First-principles data

Calculations on one B atom captured by the Mo monovacancy in Mo3Al (Pm-3n) (B with 11 Mo and 1 Al neighbors, one Al leaving its site to form the antisite Al_Mo) with PBEsol on rescaled r2SCAN geometries (remark: not checked against measurements) yield a ZPE-uncorrected E_bind(B_i–vacancy) with attraction taken as positive of 3.33 eV and a trapping energy of interstitial boron at the vacancy (positive if trapping is favourable, including r2SCAN zero-point energy) of 3.41 eV. With DFT-r2SCAN, we obtain for B trapped at a vacancy in Nb (Im-3m) (B next to 11 Nb) (remark: not checked against measurements) a ZPE-uncorrected E_bind(B_i–vacancy) with attraction taken as positive of 1.37 eV and a vacancy trapping energy of interstitial boron with zero-point correction (positive when trapping is favorable) of 1.45 eV. Calculations on B trapped at a vacancy of Hf in HfC (Fm-3m) (B next to 4 C, host C displaced off the lattice sites) with r2SCAN+rVV10 on rescaled r2SCAN geometries (remark: not checked against measurements; the lone vacancy reconstructs, with host C displaced off the lattice sites) yield a ZPE-uncorrected E_bind(B_i–vacancy) with attraction taken as positive of 5.14 eV and a trapping energy of interstitial boron at the vacancy (positive if trapping is favourable, including r2SCAN zero-point energy) of 5.18 eV. Calculations on one B atom captured by the Mo monovacancy in molybdenum phosphide (MoP) (P-6m2) (B adjacent to 3 P and 3 Mo) with DFT-r2SCAN (remark: not checked against measurements) yield a ZPE-uncorrected E_bind(B_i–vacancy) with attraction taken as positive of 0.82 eV and a vacancy trapping energy of interstitial boron with zero-point correction (positive when trapping is favorable) of 0.82 eV.